Simulation summary

Al<sub>5</sub>InPAs<sub>5</sub> (Cm) by PET-OMat-S (machine-learned potential) → Debye temperature from elastic constants 362.8 K
Na3CrSiCO7 (P21/m) by r²SCAN → Debye temperature from elastic constants 491.5 K
ordered Cd<sub>0.5</sub>Zn<sub>0.5</sub>Si<sub>0.5</sub>Ge<sub>0.5</sub>As<sub>2</sub> (I-4) by PET-OMat-S (machine-learned potential) → Debye temperature from elastic constants 290.9 K
AlGaPtSc (Cmc2<sub>1</sub>) by PBEsol → Debye temperature from elastic constants 348.5 K
Au<sub>3</sub>RuLa<sub>4</sub> (Pmm2) by r²SCAN → Debye temperature from elastic constants 161.8 K
WTa<sub>4</sub>C<sub>5</sub> (C2/m) by PBEsol → Debye temperature from elastic constants 582.1 K
Ti2V3C4 (C2/m) by PBEsol → Debye temperature from elastic constants 832.4 K
Ti2CO (P4/mmm) by MACE-MPA-0 (machine-learned potential) → Debye temperature from elastic constants 875.3 K